Formula & Space group & Case & Functional & Remark & Result \\
\hline
cubic NaTh3 intermetallic & Pm-3m & neutral Th self-interstitial (Th_i), supercell of 32 atoms & DFT-PBEsol & - & density of states within about 0.4 eV of the Fermi level 1.420 states/eV per atom \\
SmOCl & P4/nmm & - & DFT-PBEsol & doubtful & density of states within about 0.4 eV of the Fermi level 2.030 states/eV per atom; spin polarisation near the Fermi level 100 % \\
cubic NbNiSi (niobium nickel silicide) & F-43m & substitutional Ti impurity at the Nb site (TiNb), 1 out of 8 & DFT-PBEsol & doubtful & density of states within about 0.4 eV of the Fermi level 0.740 states/eV per atom \\
Ge4Si3C & R3m & - & DFT-r2SCAN & - & density of states within about 0.4 eV of the Fermi level 0.085 states/eV per atom \\
cubic Si4GeC3 & P-43m & neutral vacancy on the Ge sublattice (VGe), supercell of 32 atoms & DFT-PBEsol & doubtful & density of states within about 0.4 eV of the Fermi level 0.161 states/eV per atom \\
tetragonal IrCuAl4 intermetallic & I422 & neutral vacancy on the Ir sublattice (VIr), supercell of 24 atoms & DFT-r2SCAN & - & density of states within about 0.4 eV of the Fermi level 0.353 states/eV per atom \\
tetragonal La2CuAl7 intermetallic & P4mm & - & r2SCAN+rVV10 & - & density of states within about 0.4 eV of the Fermi level 0.359 states/eV per atom \\
hexagonal MoTaS4 (molybdenum tantalum sulfide) & P-6m2 & substitutional As impurity at the S site (AsS) (next to 3 Ta), 1 out of 16 & optB88-vdW & - & density of states within about 0.4 eV of the Fermi level 0.371 states/eV per atom \\
trigonal HfTeSe & P3m1 & substitutional Cl impurity at the Se site (ClSe), 1 out of 9 & LAK & - & density of states within about 0.4 eV of the Fermi level 0.191 states/eV per atom \\
rhombohedral CuAlTe2 (copper aluminum telluride) & R-3m & neutral Al on the Te site (AlTe), supercell of 28 atoms & PBE+D3 & - & density of states within about 0.4 eV of the Fermi level 0.331 states/eV per atom \\
Fe2Co3Ni3 & Fmmm & - & DFT-PBEsol & - & density of states within about 0.4 eV of the Fermi level 0.910 states/eV per atom; spin polarisation near the Fermi level -44.72 %; largest spin moment on one atom 2.654 μB \\
orthorhombic W2MoSi6 (tungsten molybdenum silicide) & Immm & - & DFT-PBEsol & - & density of states within about 0.4 eV of the Fermi level 0.135 states/eV per atom \\
hexagonal Nb2GaC (niobium gallium carbide) & P6_3/mmc & neutral interstitial H atom (H_i), supercell of 32 atoms & DFT (LDA) & - & density of states within about 0.4 eV of the Fermi level 0.372 states/eV per atom \\
orthorhombic Na9Cd2Ag16 intermetallic & Cmmm & near configuration & DFT-PBEsol & - & density of states within about 0.4 eV of the Fermi level 0.271 states/eV per atom \\
orthorhombic PtPd3Si2Ge2 & Cmc2_1 & - & DFT-PBEsol & - & density of states within about 0.4 eV of the Fermi level 0.271 states/eV per atom; energy of mixing from PtPd3Si4 and PtPd3Ge4 in the Cmc21 structure 8.455 meV/atom \\
CsCl-type LiAg & - & - & LAK & - & density of states within about 0.4 eV of the Fermi level 0.258 states/eV per atom \\
3R-CaSi2 & R-3m & neutral Si vacancy, 48-atom cell & DFT-PBEsol & doubtful: the average over energy may be far from the value at the Fermi level itself, and can even change the other way & density of states within about 0.4 eV of the Fermi level 0.290 states/eV per atom \\
trigonal SnSi4C3Ge2 & P3m1 & - & revTPSS & - & density of states within about 0.4 eV of the Fermi level 0.138 states/eV per atom \\
trigonal TiPt2Se6 (titanium platinum selenide) & P-3m1 & - & rev-vdW-DF2 & doubtful: the average over energy may be far from the value at the Fermi level itself, and can even change the other way & density of states within about 0.4 eV of the Fermi level 0.286 states/eV per atom \\
orthorhombic ZrTiAl2Sb2 (zirconium titanium aluminum antimonide) & F222 & neutral Ti on the Sb site (TiSb), supercell of 36 atoms & DFT-PBE & - & density of states within about 0.4 eV of the Fermi level 0.575 states/eV per atom \\
monoclinic ZrSnS2Se2 & Pm & neutral vacancy on the S sublattice (VS) (next to 1 Sn and 2 Zr), supercell of 24 atoms & PBE+D3(BJ) & doubtful & density of states within about 0.4 eV of the Fermi level 0.188 states/eV per atom \\
tetragonal Fe2PtNi9 intermetallic & P4/mmm & substitutional Cu impurity at the Ni site (CuNi) (site 1 of 4), 11.1% Cu-doped & DFT-PBE & - & density of states within about 0.4 eV of the Fermi level 0.997 states/eV per atom; spin polarisation near the Fermi level -52.86 %; net spin moment of the cell 10.61 μB; largest spin moment on one atom 2.793 μB \\
trigonal WN (tungsten nitride) & P3m1 & - & DFT-PBEsol & - & density of states within about 0.4 eV of the Fermi level 0.648 states/eV per atom \\
trigonal Cu5ZnS4Te2 & P3m1 & substitutional P impurity at the S site (PS) (site 3 of 4), 25% P-doped & PBE+D4 & - & density of states within about 0.4 eV of the Fermi level 0.448 states/eV per atom \\